DFT results

MnClI, isolated sheet by HSE (remark: not the ground state; doubtful) → CBM depth below vacuum 3.08 eV
Mo2SSe3, sheet by HSE06@PBE (remark: doubtful) → CBM depth below vacuum 3.27 eV
ZnCl₂, isolated sheet, in-plane ε_xx = ε_yy = +2% by PBE+D3(BJ) → CBM depth below vacuum 3.52 eV
Zr₃Se₅S, isolated sheet, cell parameters taken from Sn₃Se₅S by GGA-PBE → CBM depth below vacuum 5.07 eV
BiGaS₃, isolated sheet by revPBE → CBM depth below vacuum 4.30 eV
MoWTe4, sheet by optB88-vdW → CBM depth below vacuum 3.33 eV
WTeSe, isolated sheet by GGA-PBEsol → CBM depth below vacuum 3.45 eV
BiVBr₆, isolated sheet by WC → CBM depth below vacuum 5.71 eV
Hf₃Se₅Te, isolated sheet, uniaxial Δa/a_0 = +1.6% at fixed transverse dimensions, with a the shortest lattice vector by GGA-PBE → CBM depth below vacuum 4.86 eV
InGaSe₂, isolated sheet, uniaxially strained in-plane by -0.8%, normal to a shortest lattice vector by SCAN (remark: doubtful) → CBM depth below vacuum 4.31 eV
ZrSe₂, isolated sheet by r²SCAN → CBM depth below vacuum 5.11 eV
Bi₂InSbTe₆, isolated sheet by r²SCAN (remark: doubtful) → CBM depth below vacuum 4.77 eV
SnGaSbTe4, sheet by GGA-PBE (remark: doubtful) → CBM depth below vacuum 4.68 eV
Ge₂PtS₃Se₃, isolated sheet by GGA-PBE (remark: doubtful) → CBM depth below vacuum 4.94 eV
HfSeO, isolated sheet, in-plane ε_xx = ε_yy = +2% by HSE06@PBE (remark: doubtful) → CBM depth below vacuum 1.82 eV
SnBi₂Te₄, isolated sheet by HSE → CBM depth below vacuum 4.26 eV